ordered Mg₀.₅Cd₀.₅O in Pmmn
functional: mBJ
orientationally averaged effective hole mass (harmonic average): 1.413 m₀

AlGaB₂As₄ in Amm2
functional: vdW-DF2
orientationally averaged effective hole mass (harmonic average): 0.106 m₀

MoFr₂OCl₅ in I4mm
functional: HISS
orientationally averaged effective hole mass (harmonic average): 3.630 m₀
Voigt–Reuss–Hill shear modulus: 4.87 GPa
polycrystalline Young's modulus (Hill): 12.47 GPa
elastic modulus C11: 14.54 GPa
elastic modulus C12: 5.14 GPa
elastic modulus C13: 7.37 GPa

AlCd₂PO₂ in Cmc2₁
functional: PBEsol
remark: doubtful
orientationally averaged effective hole mass (harmonic average): 0.804 m₀

Tl₂SCl₆ in Fm3̄m
functional: vdW-DF-C09
orientationally averaged effective hole mass (harmonic average): 0.929 m₀

YNa₂AsO₄ in P2/m
functional: r2SCAN
orientationally averaged effective hole mass (harmonic average): 1.029 m₀

Al3NPAs in Imm2
functional: PBEsol
remark: doubtful
orientationally averaged effective hole mass (harmonic average): 0.316 m₀

Na₄Br₂IClF₄ in Amm2
functional: r2SCAN
orientationally averaged effective hole mass (harmonic average): 2.220 m₀

CaTlNaS₂ in C2/m
functional: PBEsol
orientationally averaged effective hole mass (harmonic average): 0.766 m₀
Voigt–Reuss–Hill shear modulus: 8.46 GPa
polycrystalline Young's modulus (Hill): 23.65 GPa
Poisson's ratio from the Hill-averaged bulk and shear moduli: 0.398
longitudinal wave velocity of the polycrystalline aggregate: 3.369 km/s

Zn₃CdSe₃Te in Pmm2
functional: revTPSS
orientationally averaged effective hole mass (harmonic average): 0.224 m₀

Mn₆CoMg₃O₁₆ in P3m1
functional: r2SCAN
remark: not the ground state; doubtful
orientationally averaged effective hole mass (harmonic average): 5.765 m₀

ScGeTe₃ in P3̄1m
functional: SCAN+rVV10
orientationally averaged effective hole mass (harmonic average): 0.263 m₀

SnNi₂O₄ in Fd3̄m
functional: r2SCAN
remark: not the ground state
orientationally averaged effective hole mass (harmonic average): 2.046 m₀
highest Γ-point phonon frequency of the simulation cell: 678.1 cm-1
maximum spin magnetic moment on a single atom: 1.673 Bohr magnetons

CsSnTe2S in P1
functional: PBEsol
orientationally averaged effective hole mass (harmonic average): 0.715 m₀
Voigt–Reuss–Hill shear modulus: 6.71 GPa
polycrystalline Young's modulus (Hill): 17.47 GPa
highest Γ-point phonon frequency of the simulation cell: 319.9 cm-1
Poisson's ratio from the Hill-averaged bulk and shear moduli: 0.302
longitudinal wave velocity of the polycrystalline aggregate: 2.216 km/s

Cs₄Au₂PBi in Amm2
functional: PBEsol
orientationally averaged effective hole mass (harmonic average): 0.868 m₀
Voigt–Reuss–Hill shear modulus: 4.86 GPa
polycrystalline Young's modulus (Hill): 13.23 GPa
Poisson's ratio from the Hill-averaged bulk and shear moduli: 0.360
longitudinal wave velocity of the polycrystalline aggregate: 1.868 km/s

Bi₂BaB₂O₇ in R32
functional: mTASK
orientationally averaged effective hole mass (harmonic average): 1.211 m₀